Computed values

DFT-PBEsol predicts that the rock-salt scandium monosulphide (110) surface (d_slab = 9.1 Å) has an E_surf of 1.18 J/m².

PBE+D3(BJ)+SOC predicts that the (100) face of tetragonal lithium gold oxide (LiAuO) (I4/mmm, tetragonal) (d_slab = 9.2 Å) (remark: doubtful: it includes the strain energy of another functional's geometry) has an E_surf of 1.93 J/m².

DFT (LDA) gives the C40 tantalum disilicide (0001) surface (P6₄22, hexagonal) (d_slab = 11.0 Å) (remark: doubtful: it includes the strain energy of another functional's geometry) an E_surf of 2.75 J/m².

DFT (LDA) gives the (010) surface of CuAl3 (C2/m) (9.8 Å film) (remark: doubtful: it includes the strain energy of another functional's geometry) an E_surf of 1.13 J/m².

DFT-PBE predicts that the (010) surface of IrPtGe2 (Pmc21) (18.8 Å film) has an E_surf of 1.60 J/m².

DFT-PBEsol predicts that the orthorhombic SnSiO₄ (010) surface (Cmmm, orthorhombic) (d_slab = 9.7 Å) has an E_surf of 1.35 J/m².

DFT-PBEsol gives the (100) face of orthorhombic cesium copper niobium selenide (Cs₂CuNbSe₄) (Fddd, orthorhombic) (d_slab = 7.2 Å) an E_surf of 0.86 J/m².

DFT-PBE gives the rhombohedral Cu-Al compound Cu₂Al₃ (10-11) surface (R-3m, rhombohedral) (d_slab = 9.8 Å) an E_surf of 1.05 J/m².

DFT-PBE gives the (11-20) face of trigonal scandium indium nitride (ScInN₂) (P3m1, trigonal) (d_slab = 3.5 Å) (remark: doubtful: it includes the strain energy of another functional's geometry) an E_surf of 1.30 J/m².

DFT-PBE predicts that the Heusler SnMnNi₂ (110) surface (d_slab = 8.6 Å) has an E_surf of 1.22 J/m².

DFT-PBE gives the hexagonal Ru-Ga compound Ru₃Ga (0001) surface (P6₃/mmc, hexagonal) (d_slab = 6.5 Å) (remark: doubtful: it includes the strain energy of another functional's geometry) an E_surf of 1.53 J/m².

DFT (LDA) gives the (111) face of cubic tellurium (Te) (Pm-3m, cubic) (d_slab = 3.6 Å) an E_surf of 0.64 J/m².

SevenNet-0 (machine-learned potential) predicts that the CrB-type vanadium monoboride (001) surface (Cmcm, orthorhombic) (d_slab = 10.4 Å) has an E_surf of 3.28 J/m².

PET-OMat-S (machine-learned potential) gives the (100) face of orthorhombic niobium molybdenum palladium silicide (NbMoPd₂Si₂) (Pmn2₁, orthorhombic) (d_slab = 7.4 Å) an E_surf of 2.17 J/m².

PET-MAD-S 1.6 (machine-learned potential) gives the rhombohedral SnGeSeTe (11-20) surface (R3m, rhombohedral) (d_slab = 8.4 Å) an E_surf of 0.28 J/m².

PET-OMat-S (machine-learned potential) predicts that the (110) surface of Cs3K2Cl5 (P4/mmm) (5.7 Å film) has an E_surf of 0.13 J/m².

rigid-ion Morse (force field) predicts that the (11-20) face of rhombohedral magnesium zinc oxide (MgZnO₂) (R-3m, rhombohedral) (d_slab = 8.9 Å) has an E_surf of 1.97 J/m².

DFT-PBE gives the (111) face of cubic dicopper oxide (Cu₂O) (Pn-3m, cubic) (d_slab = 9.8 Å) (remark: doubtful: it includes the strain energy of another functional's geometry) an E_surf of 0.66 J/m².

DFT (LDA) predicts that the (100) face of orthorhombic titanium nickel silicide (TiNiSi₂) (Pmn2₁, orthorhombic) (d_slab = 3.8 Å) (remark: doubtful: it includes the strain energy of another functional's geometry) has an E_surf of 1.87 J/m².

RPBE gives the (100) face of tetragonal zirconium(IV) silicate (ZrSiO₄) (I-4m2, tetragonal) (d_slab = 9.3 Å) (remark: doubtful: it includes the strain energy of another functional's geometry) an E_surf of 0.51 J/m².

PW91 predicts that the chalcopyrite silver aluminum disulfide (110) surface (d_slab = 6.0 Å) (remark: doubtful: it includes the strain energy of another functional's geometry) has an E_surf of 0.48 J/m².

DFT-PBE gives the monoclinic In-Al compound In₆Al (100) surface (C2/m, monoclinic) (d_slab = 17.5 Å) an E_surf of 0.32 J/m².

DFT-PBE predicts that the monoclinic Cu-Sn-Au-Bi compound CuSn₄AuBi₄ (100) surface (C2, monoclinic) (d_slab = 9.9 Å) has an E_surf of 0.32 J/m².

PET-OMat-S (machine-learned potential) predicts that the tetragonal Ti-Rh-Co-Al compound TiRhCoAl (110) surface (P4mm, tetragonal) (d_slab = 6.4 Å) has an E_surf of 1.76 J/m².

MACE-MPA-0 (machine-learned potential) gives the (10-10) surface of NiAs-type CrTe (P63/mmc) (14.0 Å film) an E_surf of 0.46 J/m².

DFT (r2SCAN) predicts that the (11-20) surface of Ti3AlN4 (P3m1) (4.8 Å film) has an E_surf of 1.64 J/m².

DFT-PBEsol predicts that the rhombohedral Bi₄Te₂Se (11-20) surface (R-3m, rhombohedral) (d_slab = 6.6 Å) has an E_surf of 0.48 J/m².

PET-MAD-S 1.6 (machine-learned potential) predicts that the trigonal Mg₄S₂SeTe (11-20) surface (P3m1, trigonal) (d_slab = 6.3 Å) has an E_surf of 0.49 J/m².

PET-MAD-S 1.6 (machine-learned potential) predicts that the (010) face of monoclinic gallium aluminum antimonide (GaAlSb₂) (Cm, monoclinic) (d_slab = 11.0 Å) has an E_surf of 0.62 J/m².

DFT-PBE gives the orthorhombic ZnCd₂MgS₂O₂ (110) surface (Amm2, orthorhombic) (d_slab = 5.2 Å) an E_surf of 0.66 J/m².

SevenNet-0 (machine-learned potential) gives the (100) face of orthorhombic indium monoantimonide (InSb) (Imm2, orthorhombic) (d_slab = 16.8 Å) an E_surf of 0.19 J/m².

DFT-PBE gives the Cu3Au-type Cu₃Pt (111) surface (d_slab = 6.5 Å) an E_surf of 1.37 J/m².